KNbSi2O7 (P4bm) by Boltzmann equation in r2SCAN → fraction of the phonon thermal conductivity carried by interband tunneling at 300 K (r2SCAN BTE) 41.57 %, r2SCAN anisotropy ratio (max/min) of the lattice thermal conductivity κL at 300 K 1.44, lattice thermal conductivity along the least conductive direction at 300 K (r2SCAN) 1.57 W/m-K, mean fractional phonon linewidth ⟨Γ/ω⟩ at T = 300 K from r²SCAN 5.1 %, directionally averaged lattice thermal conductivity κL at 300 K from the r2SCAN phonon BTE 2.03 W/m-K
rhombohedral Hf₃Pb₄TeO₁₃ (R3m) by DD-RSH-CAM with spin-orbit coupling → theoretical energy gap 2.99 eV
ZrOS (P213) by r2SCANh, of the electrons alone, at long wavelengths → birefringence 0.000, optical index n 2.579
tetragonal ZnCdGe₂As₄ (I-4) by ensemble Monte Carlo (on r2SCAN's valleys corrected by HSE06) → (v_peak − vd(2E_peak))/v_peak for electrons 30 %, maximum electron drift velocity 2.351 10⁷ cm/s, electric field to reach 90% of the maximum electron drift velocity 1.3 kV/cm, μe along the field (Monte Carlo) 24000 cm²/Vs, field strength at which the electron drift velocity vd peaks 1.8 kV/cm, average electron velocity over the first 50 nm at 100 kV/cm 6.48 10⁷ cm/s
tetragonal AgBSe₂(110) slab (I-42d) by r²SCAN → ionization potential (IP) 5.57 eV
rock-salt barium telluride (Fm-3m) by r2SCANh → E_f -2.19 eV per atom [observed: formation enthalpy -1.4 eV/atom (298 K)]
orthorhombic ZnP (Pbca) by HSE → theoretical energy gap 1.42 eV
hexagonal SnRhTh(21-31) slab (P-62m) by r²SCAN → surface energy γ 1.32 J/m2